Relaxed structures from a DFT study of Li on Al's site next to Si on Al's site in AlN (P63mc)

They can include metastable forms and reference structures, such as a clean host or a free molecule. Learned potentials proposed many of the starting structures, and made any amorphous part.

A periodic cell (Al148LiN150Si, charge +1), relaxed in HSE06:
300
Lattice="15.5237 0 0 -7.7618 13.4439 0 0 0 14.9044" pbc="T T T"
Al 0 1.793 0.001
Al 3.102 1.794 0.002
Al 6.207 1.793 -0.001
Al -1.546 4.487 0.015
Al 1.55 4.481 0.008
Al 4.654 4.481 -0.001
Al -3.103 7.172 0.005
Al 3.103 7.168 0.003
Al 6.208 7.17 0
Al 9.313 7.172 -0.001
Al -1.552 9.86 0.004
Al 1.552 9.858 0.001
Al -3.106 12.549 0
N -0.004 1.79 1.893
N 3.101 1.797 1.902
N 6.209 1.793 1.898
N 9.315 1.793 1.898
N 12.42 1.781 1.883
N -1.552 4.496 1.934
N 1.547 4.492 1.909
N 4.654 4.482 1.897
N 7.759 4.482 1.897
N 10.858 4.487 1.884
N -3.101 7.172 1.906
N 0.002 7.175 1.878
N 3.095 7.167 1.91
N 6.206 7.168 1.9
N 9.315 7.17 1.9
N -4.657 9.86 1.895
N -1.545 9.855 1.911
N 1.548 9.855 1.907
N 4.656 9.856 1.897
N 7.762 9.857 1.896
N -6.21 12.547 1.895
N -3.103 12.548 1.899
N 0 12.549 1.898
N 3.103 12.543 1.897
N 6.209 12.543 1.896
Al 12.413 3.579 2.402
Al 1.549 0.896 2.488
Al 4.654 0.899 2.483
Al 7.76 0.898 2.481
Al 10.865 0.891 2.474
Al 13.977 0.89 2.479
Al 0.003 3.574 2.528
Al 3.1 3.589 2.488
Al 6.205 3.586 2.48
Al 9.309 3.586 2.473
Al -1.539 6.3 2.503
Al 1.535 6.281 2.468
Al 4.654 6.271 2.481
Al 7.76 6.274 2.48
Al 10.869 6.278 2.477
Al -3.11 8.968 2.485
Al 0.003 8.951 2.469
Al 3.108 8.964 2.481
Al 6.211 8.962 2.48
Al 9.314 8.965 2.48
Al 4.659 11.648 2.48
Al 7.764 11.649 2.481
Al -4.658 11.654 2.482
Al -1.551 11.655 2.482
Al 1.55 11.651 2.479
N 12.217 3.465 4.307
N 1.561 0.877 4.383
N 4.658 0.899 4.381
N 7.762 0.896 4.381
N 10.858 0.881 4.377
N 13.976 0.879 4.38
N 0.062 3.526 4.383
N 3.105 3.608 4.386
N 6.207 3.588 4.38
N 9.307 3.586 4.377
N 1.452 6.339 4.414
N 4.636 6.278 4.382
N 7.763 6.276 4.381
N 10.89 6.284 4.382
N -1.466 6.459 4.395
N 0.021 8.885 4.415
N -3.115 8.986 4.381
N 3.108 8.964 4.38
N 6.21 8.96 4.379
N 9.315 8.964 4.379
N -1.542 11.64 4.381
N 1.544 11.637 4.38
N 4.657 11.646 4.381
N 7.765 11.643 4.38
N -4.654 11.653 4.379
Li -1.473 4.559 4.785
Al 12.427 1.712 4.988
Al 0.009 1.791 4.964
Al 3.098 1.798 4.961
Al 6.207 1.794 4.966
Al 9.312 1.79 4.968
Al 1.518 4.464 4.967
Al 4.656 4.484 4.97
Al 7.748 4.486 4.968
Al 10.808 4.524 4.995
Al -3.087 7.203 4.965
Si -0.015 7.188 4.961
Al 3.099 7.185 4.972
Al 6.204 7.171 4.965
Al 9.316 7.18 4.965
Al -4.665 9.87 4.967
Al -1.564 9.856 4.968
Al 1.574 9.857 4.975
Al 4.665 9.857 4.967
Al 7.762 9.855 4.966
Al -6.206 12.542 4.967
Al -3.104 12.548 4.964
Al 0 12.549 4.968
Al 3.101 12.529 4.966
Al 6.217 12.533 4.967
N 0.007 7.184 6.753
N 0.005 1.772 6.87
N 3.105 1.795 6.863
N 6.211 1.794 6.864
N 9.317 1.794 6.865
N 12.42 1.779 6.869
N 1.56 4.488 6.864
N 4.661 4.485 6.866
N 7.761 4.483 6.864
N 10.86 4.487 6.871
N -3.11 7.184 6.862
N 3.102 7.173 6.861
N 6.208 7.17 6.862
N 9.317 7.17 6.863
N -4.66 9.862 6.865
N -1.55 9.858 6.86
N 1.558 9.86 6.864
N 4.658 9.856 6.864
N 7.761 9.855 6.864
N -6.208 12.54 6.866
N -3.103 12.547 6.862
N 0.003 12.548 6.865
N 3.105 12.542 6.863
N 6.21 12.542 6.866
N -1.557 4.476 7.075
Al 4.658 0.897 7.449
Al 0.052 3.544 7.446
Al 3.115 3.584 7.449
Al -1.561 6.331 7.433
Al 1.566 6.269 7.44
Al 0.006 8.987 7.442
Al 1.561 0.884 7.451
Al 7.76 0.897 7.452
Al 10.858 0.883 7.458
Al 13.981 0.884 7.461
Al 12.361 3.547 7.474
Al 6.209 3.585 7.454
Al 9.3 3.583 7.46
Al 4.66 6.274 7.452
Al 7.761 6.276 7.451
Al 10.864 6.284 7.461
Al -3.113 8.978 7.454
Al 3.112 8.965 7.457
Al 6.211 8.961 7.453
Al 9.313 8.965 7.453
Al 4.66 11.647 7.454
Al 7.764 11.646 7.453
Al -4.656 11.653 7.454
Al -1.552 11.658 7.451
Al 1.553 11.655 7.455
N 1.555 0.894 9.349
N 4.658 0.896 9.347
N 7.763 0.896 9.349
N 0.003 3.582 9.345
N 3.104 3.587 9.346
N 6.21 3.586 9.35
N -1.542 6.283 9.326
N 1.542 6.281 9.33
N 4.654 6.275 9.348
N 7.762 6.274 9.348
N -3.104 8.964 9.347
N 0.001 8.952 9.331
N 3.105 8.962 9.349
N 6.209 8.961 9.35
N 9.316 8.962 9.35
N -1.55 11.649 9.347
N 1.551 11.649 9.349
N 4.656 11.649 9.35
N 10.867 0.894 9.352
N 13.971 0.894 9.355
N 9.315 3.586 9.353
N 12.415 3.583 9.358
N 10.87 6.275 9.352
N 7.763 11.65 9.35
N -4.655 11.651 9.35
Al 0.003 1.784 9.939
Al 3.106 1.792 9.936
Al 6.209 1.792 9.937
Al 9.312 1.791 9.94
Al 12.42 1.782 9.948
Al -1.547 4.482 9.93
Al 1.556 4.484 9.932
Al 4.657 4.482 9.937
Al 7.759 4.483 9.939
Al 10.86 4.486 9.948
Al -3.106 7.176 9.936
Al 0.006 7.174 9.949
Al 3.105 7.171 9.934
Al 6.208 7.17 9.938
Al 9.312 7.172 9.939
Al -4.658 9.861 9.939
Al -1.552 9.86 9.934
Al 1.554 9.858 9.935
Al 4.659 9.858 9.939
Al 7.762 9.858 9.937
Al -6.208 12.546 9.937
Al -3.104 12.549 9.937
Al -0.001 12.548 9.938
Al 3.105 12.543 9.94
Al 6.211 12.542 9.939
N 0.001 1.795 11.833
N 3.105 1.794 11.833
N 6.209 1.793 11.834
N 9.314 1.792 11.834
N 12.419 1.794 11.841
N -1.552 4.484 11.826
N 1.55 4.484 11.828
N 4.655 4.482 11.834
N 7.761 4.482 11.835
N 10.868 4.482 11.841
N -3.1 7.17 11.83
N -0.001 7.17 11.837
N 3.101 7.169 11.83
N 6.208 7.169 11.834
N 9.315 7.17 11.834
N -4.655 9.858 11.835
N -1.55 9.858 11.83
N 1.55 9.856 11.831
N 4.655 9.857 11.836
N 7.762 9.857 11.834
N -6.209 12.548 11.834
N -3.103 12.548 11.834
N 0 12.547 11.835
N 3.104 12.546 11.835
N 6.209 12.546 11.834
Al 1.554 0.896 12.421
Al 4.656 0.897 12.421
Al 7.76 0.896 12.421
Al 10.864 0.894 12.421
Al 13.975 0.893 12.419
Al 0 3.587 12.422
Al 3.103 3.585 12.421
Al 6.207 3.585 12.42
Al 9.31 3.584 12.42
Al 12.423 3.587 12.426
Al -1.554 6.272 12.425
Al 1.554 6.272 12.423
Al 4.656 6.274 12.421
Al 7.761 6.274 12.422
Al 10.867 6.278 12.42
Al -3.103 8.964 12.422
Al -0.001 8.966 12.423
Al 3.104 8.961 12.421
Al 6.21 8.961 12.421
Al 9.314 8.963 12.421
Al 4.658 11.65 12.421
Al -4.657 11.652 12.42
Al -1.553 11.652 12.421
Al 1.551 11.65 12.421
Al 7.763 11.65 12.42
N 1.552 0.898 14.317
N 4.655 0.897 14.319
N 7.76 0.896 14.319
N 10.863 0.893 14.317
N 13.974 0.893 14.314
N -0.003 3.589 14.322
N 3.099 3.587 14.32
N 6.206 3.586 14.318
N 9.311 3.584 14.317
N 12.424 3.588 14.33
N -1.554 6.272 14.321
N 1.552 6.273 14.319
N 4.654 6.275 14.32
N 7.761 6.274 14.319
N 10.868 6.279 14.318
N -3.102 8.962 14.321
N -0.001 8.965 14.319
N 3.102 8.96 14.322
N 6.209 8.961 14.318
N 9.315 8.962 14.318
N -1.553 11.65 14.321
N 1.551 11.649 14.32
N 4.657 11.65 14.318
N -4.657 11.652 14.317
N 7.763 11.65 14.317
Al 9.312 1.791 14.902
Al 12.42 1.782 14.889
Al 7.758 4.482 14.902
Al 10.86 4.486 14.889
Al 0 7.171 14.891
Al -4.658 9.861 14.902
Al 4.658 9.858 14.902
Al 7.762 9.859 14.902
Al -6.21 12.549 14.903
Al -0.001 12.548 14.903
Al 3.105 12.544 14.902
Al 6.211 12.545 14.902

A periodic cell (Al148LiN150Si, net moment 1 μB), relaxed in HSE06:
300
Lattice="15.5237 0 0 -7.7618 13.4439 0 0 0 14.9044" pbc="T T T"
Al 0.007 1.796 -0.001
Al 3.1 1.794 -0.001
Al 1.55 4.482 -0.001
Al -3.101 7.175 0
Al 3.102 7.162 0
Al 4.645 9.84 0.007
Al -1.551 9.855 0.003
Al 1.569 9.854 0.004
Al 7.762 9.857 0
Al 6.207 12.563 0
N 3.112 12.532 1.786
N 0.003 1.794 1.898
N 3.096 1.795 1.899
N 6.189 1.798 1.899
N 12.431 1.791 1.891
N -1.551 4.482 1.896
N 1.55 4.483 1.898
N 4.65 4.485 1.898
N 7.747 4.496 1.899
N 10.879 4.495 1.9
N -3.099 7.175 1.9
N 0.002 7.172 1.896
N 3.101 7.17 1.898
N 6.201 7.177 1.898
N 9.314 7.173 1.897
N -4.656 9.859 1.898
N -1.551 9.853 1.9
N 1.556 9.858 1.895
N 4.654 9.854 1.898
N 7.759 9.859 1.898
N -6.212 12.548 1.896
N -3.103 12.547 1.895
N 0.001 12.532 1.896
N 6.206 12.547 1.893
N 9.31 1.793 2.118
Al 1.552 0.897 2.485
Al 4.645 0.898 2.479
Al 7.703 0.872 2.468
Al 10.914 0.879 2.458
Al 13.982 0.9 2.482
Al 0 3.587 2.483
Al 3.102 3.587 2.483
Al 6.204 3.589 2.479
Al 9.311 3.649 2.465
Al 12.419 3.59 2.478
Al -1.552 6.274 2.482
Al 1.551 6.272 2.485
Al 4.655 6.273 2.484
Al 7.756 6.283 2.478
Al 10.871 6.283 2.48
Al -3.105 8.963 2.486
Al -0.002 8.959 2.485
Al 3.103 8.954 2.489
Al 6.212 8.961 2.487
Al 9.315 8.963 2.482
Al -1.558 11.643 2.48
Al 1.542 11.643 2.47
Al 4.673 11.636 2.473
Al 7.765 11.65 2.482
Al -4.657 11.652 2.48
N 1.55 0.895 4.383
N 4.653 0.895 4.38
N 7.755 0.892 4.372
N 10.871 0.88 4.356
N 13.972 0.895 4.378
N -0.001 3.585 4.382
N 3.102 3.585 4.382
N 6.206 3.587 4.38
N 9.314 3.59 4.373
N 12.419 3.582 4.378
N -1.552 6.274 4.381
N 1.551 6.275 4.383
N 4.655 6.276 4.383
N 7.76 6.279 4.379
N 10.867 6.277 4.38
N -3.105 8.964 4.384
N 0.002 8.965 4.381
N 3.104 8.962 4.382
N 6.207 8.967 4.383
N 9.313 8.965 4.381
N -1.551 11.65 4.379
N -4.659 11.652 4.379
N 1.564 11.655 4.362
N 4.648 11.655 4.363
N 7.758 11.652 4.38
Al 9.312 1.792 4.946
Al 0 1.793 4.969
Al 3.103 1.793 4.968
Al 6.203 1.796 4.964
Al 12.422 1.793 4.962
Al -1.553 4.481 4.967
Al 1.551 4.481 4.969
Al 4.655 4.482 4.967
Al 7.757 4.485 4.963
Al 10.869 4.484 4.963
Al -3.105 7.171 4.968
Al -0.001 7.17 4.969
Al 3.104 7.168 4.971
Al 6.208 7.171 4.969
Al 9.313 7.171 4.966
Al -4.658 9.86 4.968
Al -1.553 9.859 4.969
Al 1.553 9.859 4.966
Al 4.655 9.859 4.967
Al 7.762 9.859 4.969
Al -6.21 12.547 4.968
Al -3.106 12.548 4.966
Al 0 12.545 4.961
Al 3.104 12.544 4.979
Al 6.208 12.549 4.965
N 9.316 1.79 6.846
N -0.003 1.791 6.867
N 3.104 1.792 6.865
N 6.211 1.791 6.861
N 12.415 1.79 6.858
N -1.554 4.481 6.864
N 1.551 4.481 6.866
N 4.656 4.482 6.864
N 7.763 4.481 6.86
N 10.866 4.48 6.861
N -3.105 7.17 6.865
N 0 7.171 6.867
N 3.104 7.172 6.868
N 6.209 7.171 6.866
N 9.314 7.171 6.864
N -4.658 9.86 6.866
N -1.551 9.86 6.866
N 1.553 9.862 6.862
N 4.656 9.862 6.864
N 7.761 9.86 6.867
N -6.211 12.547 6.866
N -3.104 12.547 6.864
N 0.003 12.547 6.858
N 3.105 12.548 6.867
N 6.206 12.547 6.862
Al 6.21 3.585 7.449
Al 9.313 3.581 7.449
Al 1.552 0.896 7.453
Al 4.658 0.896 7.452
Al 7.765 0.898 7.45
Al 10.862 0.902 7.454
Al 13.968 0.896 7.453
Al -0.002 3.585 7.453
Al 3.105 3.585 7.452
Al 12.417 3.584 7.451
Al -1.554 6.273 7.453
Al 1.551 6.273 7.454
Al 4.657 6.273 7.453
Al 7.763 6.273 7.451
Al 10.865 6.273 7.451
Al -3.105 8.963 7.452
Al 0 8.963 7.453
Al 3.104 8.964 7.454
Al 6.209 8.962 7.453
Al 9.315 8.962 7.453
Al -4.656 11.652 7.454
Al -1.552 11.653 7.452
Al 1.549 11.651 7.454
Al 4.659 11.651 7.456
Al 7.761 11.652 7.454
N 4.658 0.896 9.347
N 7.767 0.897 9.348
N 10.863 0.899 9.348
N -0.002 3.585 9.35
N 3.104 3.585 9.349
N 6.21 3.585 9.344
N 9.314 3.579 9.346
N 12.418 3.582 9.347
N 4.657 6.274 9.35
N 7.762 6.273 9.347
N 10.866 6.273 9.346
N -3.104 8.963 9.349
N -1.549 11.654 9.35
N 1.551 11.651 9.348
N 1.552 0.896 9.35
N 13.967 0.894 9.353
N -1.553 6.273 9.35
N 1.551 6.274 9.351
N 0.002 8.964 9.352
N 3.104 8.965 9.354
N 6.208 8.963 9.352
N 9.314 8.962 9.351
N -4.656 11.652 9.352
N 4.658 11.651 9.351
N 7.759 11.653 9.354
Al -0.001 1.793 9.936
Al 3.107 1.792 9.937
Al 6.213 1.793 9.939
Al 12.413 1.793 9.944
Al -1.556 4.48 9.938
Al 1.552 4.48 9.936
Al 4.659 4.479 9.937
Al 7.763 4.478 9.94
Al 10.863 4.479 9.939
Al -3.107 7.169 9.937
Al -0.001 7.17 9.937
Al 3.105 7.168 9.936
Al 6.211 7.167 9.937
Al 9.314 7.167 9.939
Al -4.656 9.858 9.938
Al -1.553 9.861 9.937
Al 1.552 9.861 9.94
Al 4.657 9.859 9.939
Al 7.763 9.858 9.937
Al -6.208 12.548 9.938
Al -3.102 12.55 9.94
Al 6.208 12.548 9.942
Al 0.001 12.552 9.943
Al 3.103 12.551 9.924
Al 9.314 1.794 9.964
N -0.001 1.791 11.833
N 3.104 1.792 11.832
N 6.208 1.795 11.827
N 12.414 1.788 11.843
N -1.554 4.48 11.835
N 1.551 4.481 11.833
N 4.655 4.482 11.833
N 7.759 4.481 11.828
N 10.87 4.482 11.827
N -3.104 7.171 11.832
N 0 7.173 11.836
N 3.104 7.171 11.833
N 6.208 7.172 11.834
N 9.314 7.169 11.836
N -4.657 9.859 11.835
N -1.551 9.859 11.833
N 1.555 9.866 11.846
N 4.656 9.864 11.844
N 7.762 9.859 11.835
N -6.211 12.546 11.837
N -3.1 12.548 11.839
N 0.011 12.541 11.84
N 3.106 12.542 11.813
N 6.201 12.544 11.849
N 9.322 1.787 11.864
Al 1.554 0.898 12.42
Al 4.662 0.901 12.427
Al 10.867 0.878 12.445
Al 13.971 0.9 12.425
Al -0.002 3.585 12.419
Al 3.105 3.584 12.42
Al 6.213 3.584 12.424
Al 12.411 3.584 12.422
Al -1.555 6.273 12.419
Al 1.551 6.272 12.418
Al 4.658 6.271 12.42
Al 7.762 6.268 12.427
Al 10.867 6.269 12.426
Al -3.104 8.962 12.42
Al -0.002 8.965 12.419
Al 3.105 8.958 12.419
Al 6.211 8.961 12.419
Al 9.316 8.959 12.421
Al 7.762 11.649 12.421
Al -4.654 11.652 12.422
Al -1.545 11.653 12.427
Al 1.566 11.663 12.405
Al 4.642 11.656 12.408
Al 7.756 0.899 12.468
Al 9.315 3.591 12.468
N 10.979 0.72 14.33
N 7.666 0.844 14.311
N 1.549 0.895 14.317
N 4.634 0.899 14.321
N 13.99 0.896 14.32
N -0.001 3.586 14.318
N 3.099 3.588 14.318
N 6.201 3.591 14.319
N 12.414 3.568 14.32
N 9.319 3.692 14.314
N -1.549 6.275 14.319
N 1.55 6.275 14.317
N 4.652 6.278 14.318
N 7.746 6.296 14.321
N 10.883 6.293 14.321
N -3.099 8.965 14.318
N 0.014 8.977 14.32
N 3.104 8.957 14.318
N 6.199 8.979 14.318
N 9.313 8.966 14.319
N -1.537 11.63 14.323
N -4.656 11.651 14.32
N 1.658 11.697 14.35
N 7.744 11.65 14.32
N 4.577 11.668 14.353
Li 9.312 1.784 14.679
Al 6.217 1.788 14.892
Al 12.418 1.771 14.896
Al -1.559 4.476 14.9
Al 4.658 4.48 14.902
Al 7.775 4.477 14.892
Al 10.851 4.482 14.895
Al 0.002 7.172 14.902
Al 6.204 7.175 14.903
Al 9.315 7.165 14.898
Al -4.655 9.858 14.902
Al -6.211 12.549 14.9
Al -3.094 12.552 14.896
Al 0 12.581 14.9
Si 3.123 12.554 14.895

A periodic cell (Al148LiN150Si, charge -1), relaxed in HSE06:
300
Lattice="15.5237 0 0 -7.7618 13.4439 0 0 0 14.9044" pbc="T T T"
Al 0.003 1.796 0.003
Al 3.102 1.794 0.002
Li 9.291 1.797 0.016
Al 12.403 1.767 0
Al 1.549 4.481 0.001
Al 4.663 4.477 -0.001
Al -3.103 7.173 0.003
Al 0.001 7.173 0
Al 3.102 7.162 0.002
Al 6.205 7.173 0.002
Al 4.645 9.843 0.011
Al -4.654 9.858 0
Al -1.55 9.859 0.006
Al 1.568 9.861 0.006
Al 7.761 9.857 0.003
Al 0.003 12.597 0.001
Al 6.202 12.564 0.002
N 3.113 12.534 1.787
N 0.001 1.793 1.901
N 3.098 1.794 1.902
N 6.198 1.795 1.902
N 12.426 1.788 1.897
N -1.552 4.481 1.898
N 1.55 4.483 1.9
N 4.652 4.484 1.9
N 7.753 4.49 1.901
N 10.873 4.49 1.903
N -3.101 7.175 1.903
N 0.001 7.172 1.899
N 3.102 7.17 1.9
N 6.203 7.176 1.901
N 9.314 7.173 1.898
N -4.657 9.859 1.899
N -1.551 9.855 1.903
N 1.556 9.859 1.897
N 4.655 9.856 1.901
N 7.76 9.859 1.9
N -6.212 12.547 1.897
N -3.104 12.546 1.896
N 0.002 12.538 1.899
N 6.207 12.546 1.895
N 9.314 1.79 2.051
Al 1.552 0.897 2.486
Al 4.66 0.9 2.479
Al 7.777 0.913 2.465
Al 10.845 0.922 2.458
Al 13.97 0.901 2.483
Al -0.003 3.585 2.484
Al 3.105 3.585 2.483
Al 6.215 3.582 2.476
Al 9.312 3.565 2.461
Al 12.409 3.584 2.477
Al -1.554 6.272 2.483
Al 1.551 6.272 2.486
Al 4.657 6.271 2.484
Al 7.761 6.269 2.478
Al 10.866 6.27 2.48
Al -3.104 8.962 2.486
Al -0.001 8.963 2.485
Al 3.103 8.958 2.489
Al 6.212 8.96 2.488
Al 9.315 8.96 2.483
Al 4.664 11.646 2.472
Al -4.654 11.653 2.48
Al -1.549 11.654 2.48
Al 1.543 11.655 2.467
Al 7.763 11.651 2.484
N 1.55 0.895 4.384
N 4.648 0.894 4.381
N 7.737 0.882 4.389
N 10.893 0.868 4.374
N 13.978 0.894 4.381
N 0 3.585 4.384
N 3.101 3.586 4.383
N 6.206 3.587 4.382
N 9.314 3.611 4.39
N 12.42 3.582 4.38
N -1.551 6.275 4.383
N 1.551 6.274 4.384
N 4.654 6.276 4.384
N 7.758 6.283 4.381
N 10.869 6.282 4.382
N -3.105 8.964 4.385
N 0.002 8.964 4.383
N 3.105 8.961 4.384
N 6.208 8.966 4.385
N 9.313 8.966 4.382
N -1.554 11.646 4.38
N -4.659 11.651 4.381
N 1.565 11.654 4.364
N 4.651 11.651 4.365
N 7.76 11.651 4.382
Al 9.313 1.792 4.891
Al 0 1.792 4.969
Al 3.104 1.792 4.967
Al 6.207 1.79 4.961
Al 12.419 1.788 4.96
Al -1.556 4.479 4.966
Al 1.551 4.48 4.969
Al 4.658 4.48 4.965
Al 7.763 4.484 4.96
Al 10.863 4.484 4.961
Al -3.105 7.171 4.967
Al -0.001 7.17 4.97
Al 3.104 7.168 4.971
Al 6.209 7.17 4.968
Al 9.314 7.17 4.964
Al -4.657 9.86 4.968
Al -1.553 9.86 4.968
Al 1.554 9.863 4.964
Al 4.656 9.859 4.966
Al 7.762 9.859 4.97
Al -6.21 12.547 4.969
Al -3.104 12.549 4.964
Al 3.108 12.548 4.978
Al 6.207 12.549 4.964
Al -0.002 12.55 4.958
N 9.317 1.79 6.825
N -0.001 1.791 6.868
N 3.102 1.792 6.866
N 6.205 1.793 6.862
N 12.422 1.792 6.86
N -1.551 4.482 6.865
N 1.551 4.482 6.868
N 4.653 4.484 6.863
N 7.757 4.485 6.861
N 10.871 4.484 6.862
N -3.103 7.172 6.866
N 0 7.171 6.868
N 3.103 7.172 6.869
N 6.207 7.173 6.866
N 9.314 7.172 6.863
N -4.658 9.86 6.867
N -1.552 9.858 6.867
N 1.553 9.859 6.862
N 4.656 9.86 6.865
N 7.761 9.86 6.869
N -6.211 12.547 6.868
N -3.105 12.546 6.864
N 0.002 12.541 6.859
N 3.106 12.541 6.869
N 6.208 12.546 6.863
Al 4.658 0.897 7.45
Al 7.769 0.9 7.43
Al 10.859 0.903 7.435
Al 6.209 3.585 7.445
Al 9.313 3.577 7.429
Al 12.417 3.584 7.448
Al 7.762 6.272 7.45
Al 10.866 6.272 7.449
Al 1.552 0.897 7.454
Al 13.967 0.896 7.453
Al -0.002 3.585 7.453
Al 3.105 3.585 7.452
Al -1.554 6.273 7.453
Al 1.551 6.273 7.454
Al 4.657 6.273 7.453
Al -3.105 8.962 7.453
Al 0 8.964 7.453
Al 3.104 8.964 7.454
Al 6.209 8.962 7.454
Al 9.315 8.961 7.454
Al -4.656 11.652 7.454
Al -1.551 11.653 7.451
Al 1.55 11.651 7.451
Al 4.658 11.651 7.455
Al 7.76 11.652 7.455
N 4.655 0.895 9.346
N 7.765 0.896 9.333
N 10.864 0.898 9.333
N 3.103 3.585 9.349
N 6.206 3.587 9.338
N 9.313 3.581 9.33
N 12.42 3.582 9.344
N 4.656 6.274 9.35
N 7.762 6.276 9.345
N 10.866 6.275 9.345
N 1.551 11.648 9.344
N -1.552 11.653 9.348
N 1.551 0.896 9.352
N 13.969 0.894 9.353
N -0.002 3.585 9.351
N -1.553 6.273 9.351
N 1.551 6.274 9.352
N -3.104 8.963 9.351
N 0.002 8.964 9.353
N 3.104 8.965 9.355
N 6.207 8.964 9.353
N 9.314 8.963 9.352
N 4.66 11.65 9.35
N -4.657 11.652 9.353
N 7.759 11.653 9.355
Al -0.003 1.792 9.938
Al 3.108 1.792 9.938
Al 6.215 1.793 9.93
Al 9.313 1.794 9.947
Al 12.409 1.792 9.939
Al -1.558 4.479 9.939
Al 1.552 4.479 9.938
Al 4.66 4.478 9.937
Al 7.764 4.476 9.931
Al 10.861 4.477 9.932
Al -3.108 7.168 9.938
Al -0.002 7.17 9.939
Al 3.105 7.169 9.937
Al 6.212 7.167 9.938
Al 9.314 7.166 9.94
Al -4.656 9.858 9.939
Al -1.553 9.862 9.938
Al 1.551 9.864 9.941
Al 4.657 9.861 9.941
Al 7.762 9.858 9.939
Al -6.209 12.548 9.94
Al 6.206 12.549 9.944
Al -3.101 12.551 9.941
Al 0.002 12.555 9.936
Al 3.102 12.555 9.919
N -0.003 1.791 11.835
N 3.103 1.792 11.833
N 6.207 1.797 11.815
N 9.321 1.788 11.836
N 12.411 1.788 11.836
N -1.555 4.48 11.836
N 1.55 4.481 11.835
N 4.654 4.483 11.832
N 7.756 4.482 11.816
N 10.871 4.482 11.816
N -3.105 7.171 11.833
N 0 7.173 11.837
N 3.103 7.171 11.835
N 6.208 7.173 11.835
N 9.314 7.169 11.836
N -4.657 9.859 11.837
N -1.551 9.86 11.834
N 1.555 9.866 11.846
N 4.656 9.865 11.845
N 7.761 9.859 11.837
N -6.211 12.546 11.839
N -3.1 12.548 11.839
N 0.012 12.54 11.828
N 3.105 12.543 11.805
N 6.2 12.544 11.85
Al 1.553 0.898 12.423
Al 4.668 0.903 12.429
Al 13.963 0.903 12.428
Al -0.004 3.584 12.422
Al 3.106 3.584 12.423
Al 6.216 3.582 12.422
Al 12.405 3.582 12.422
Al -1.557 6.272 12.422
Al 1.551 6.272 12.421
Al 4.659 6.27 12.422
Al 7.763 6.261 12.429
Al 10.865 6.262 12.428
Al -3.103 8.962 12.423
Al -0.002 8.967 12.421
Al 3.104 8.96 12.422
Al 6.21 8.961 12.422
Al 9.316 8.958 12.424
Al -4.652 11.653 12.424
Al -1.54 11.658 12.429
Al 1.565 11.669 12.405
Al 4.637 11.661 12.411
Al 7.76 11.65 12.423
Al 7.763 0.905 12.465
Al 10.855 0.884 12.451
Al 9.313 3.583 12.465
N 10.988 0.713 14.313
N 7.657 0.841 14.286
N 1.548 0.896 14.32
N 4.633 0.901 14.321
N 13.989 0.898 14.322
N -0.002 3.587 14.32
N 3.098 3.589 14.32
N 6.201 3.591 14.316
N 12.413 3.567 14.318
N 9.317 3.703 14.287
N -1.548 6.275 14.32
N 1.55 6.275 14.319
N 4.651 6.278 14.32
N 7.744 6.297 14.321
N 10.884 6.293 14.322
N -3.099 8.965 14.321
N 0.015 8.977 14.321
N 3.103 8.957 14.32
N 6.198 8.978 14.321
N 9.313 8.966 14.321
N -1.535 11.63 14.324
N -4.656 11.651 14.321
N 1.658 11.698 14.347
N 7.744 11.651 14.322
N 4.578 11.666 14.354
Al 6.23 1.784 14.896
Al -1.565 4.473 14.903
Al 7.785 4.468 14.895
Al 10.838 4.472 14.899
Al 9.314 7.16 14.9
Al -6.211 12.549 14.903
Al -3.089 12.555 14.898
Si 3.121 12.564 14.9
